DFT results

Mo2Te3Se (No. 194), temperature: 900, bands: hse06, carriers: electrons, doping: 19 by r2SCAN's bands fitted to HSE06's (with spin-orbit coupling) → HSE06 band gap of the underlying bands, including spin–orbit coupling 1.16 eV
NaPb2LaSe4 (Imma), temperature: 600, bands: hse06, carriers: holes, doping: 19 by r2SCAN's bands fitted to HSE06's (with spin-orbit coupling) → HSE06 band gap of the underlying bands, including spin–orbit coupling 1.09 eV
Tl2ZnSiTe4 (No. 121), temperature: 600, bands: hse06, carriers: holes, doping: 19 by r2SCAN's bands fitted to HSE06's (with spin-orbit coupling) → HSE06 band gap of the underlying bands, including spin–orbit coupling 0.74 eV
CuHgZnInTe4 (No. 82), temperature: 900, bands: hse06, carriers: holes, doping: 19 by r2SCAN's bands fitted to HSE06's (with spin-orbit coupling) → HSE06 band gap of the underlying bands, including spin–orbit coupling 0.75 eV
Sn2GeTe3 (P3m1), temperature: 600, bands: hse06, carriers: electrons, doping: 19 by r2SCAN's bands fitted to HSE06's (with spin-orbit coupling) → HSE06 band gap of the underlying bands, including spin–orbit coupling 0.40 eV
Hg3ZnS4 (I-42m), temperature: 600, bands: hse06, carriers: electrons, doping: 19 by r2SCAN's bands fitted to HSE06's (with spin-orbit coupling) → HSE06 band gap of the underlying bands, including spin–orbit coupling 1.00 eV
CdSb2Te4 (No. 166), temperature: 600, bands: hse06, carriers: holes, doping: 19 by r2SCAN's bands fitted to HSE06's (with spin-orbit coupling) → HSE06 band gap of the underlying bands, including spin–orbit coupling 0.40 eV
TlRh5S8 (No. 2), temperature: 600, bands: hse06, carriers: holes, doping: 19 by r2SCAN's bands fitted to HSE06's (with spin-orbit coupling) → HSE06 band gap of the underlying bands, including spin–orbit coupling 1.22 eV
TlScSe2 (No. 166), temperature: 300, bands: hse06, carriers: electrons, doping: 19 by r2SCAN's bands fitted to HSE06's (with spin-orbit coupling) → HSE06 band gap of the underlying bands, including spin–orbit coupling 0.89 eV
Sn3TeSe2 (No. 62), temperature: 600, bands: hse06, carriers: electrons, doping: 19 by r2SCAN's bands fitted to HSE06's (with spin-orbit coupling) → HSE06 band gap of the underlying bands, including spin–orbit coupling 0.68 eV
Ag2MgGeTe4 (Pc) by r2SCAN's bands fitted to HSE06's (with spin-orbit coupling) → HSE06 band gap of the underlying bands, including spin–orbit coupling 1.06 eV
AgScTe2 (P-421m) by r2SCAN's bands fitted to HSE06's (with spin-orbit coupling) → HSE06 band gap of the underlying bands, including spin–orbit coupling 0.91 eV
Ag2InGaTe4 (No. 82), temperature: 600, bands: hse06, carriers: holes, doping: 19 by r2SCAN's bands fitted to HSE06's (with spin-orbit coupling) → HSE06 band gap of the underlying bands, including spin–orbit coupling 0.88 eV
2H-BaNiO3 (P63/mmc), temperature: 900, bands: hse06, carriers: electrons, doping: 19 by r2SCAN's bands fitted to HSE06's (with spin-orbit coupling) → HSE06 band gap of the underlying bands, including spin–orbit coupling 3.20 eV
Cs2NaNi3RhTe6 (No. 166), temperature: 300, bands: hse06, carriers: holes, doping: 19 by r2SCAN's bands fitted to HSE06's (with spin-orbit coupling) → HSE06 band gap of the underlying bands, including spin–orbit coupling 1.04 eV
K2AsP (No. 19), temperature: 600, bands: hse06, carriers: electrons, doping: 19 by r2SCAN's bands fitted to HSE06's (with spin-orbit coupling) → HSE06 band gap of the underlying bands, including spin–orbit coupling 1.54 eV
OsTe2 (No. 58), temperature: 300, bands: hse06, carriers: electrons, doping: 19 by r2SCAN's bands fitted to HSE06's (with spin-orbit coupling) → HSE06 band gap of the underlying bands, including spin–orbit coupling 1.07 eV
Ag2GeTe2Se (Cmc21), temperature: 600, bands: hse06, carriers: holes, doping: 19 by r2SCAN's bands fitted to HSE06's (with spin-orbit coupling) → HSE06 band gap of the underlying bands, including spin–orbit coupling 0.53 eV
CsNbWTe4 (Pbcm), temperature: 600, bands: hse06, carriers: holes, doping: 19 by r2SCAN's bands fitted to HSE06's (with spin-orbit coupling) → HSE06 band gap of the underlying bands, including spin–orbit coupling 0.99 eV
RbBaYWO6 (No. 216), temperature: 900, bands: hse06, carriers: electrons, doping: 19 by r2SCAN's bands fitted to HSE06's (with spin-orbit coupling) → HSE06 band gap of the underlying bands, including spin–orbit coupling 3.92 eV
Cd5Te4S (No. 160) by r2SCAN's bands fitted to HSE06's (with spin-orbit coupling) → HSE06 band gap of the underlying bands, including spin–orbit coupling 0.84 eV
NaLi2BaYCd2Sb4 (No. 11), temperature: 600, bands: hse06, carriers: electrons, doping: 19 by r2SCAN's bands fitted to HSE06's (with spin-orbit coupling) → HSE06 band gap of the underlying bands, including spin–orbit coupling 0.52 eV
HfI2 (No. 194), temperature: 600, bands: hse06, carriers: electrons, doping: 19 by r2SCAN's bands fitted to HSE06's (with spin-orbit coupling) → HSE06 band gap of the underlying bands, including spin–orbit coupling 0.77 eV
CuHgZnGaTe4 (No. 82), temperature: 900, bands: hse06, carriers: holes, doping: 19 by r2SCAN's bands fitted to HSE06's (with spin-orbit coupling) → HSE06 band gap of the underlying bands, including spin–orbit coupling 0.74 eV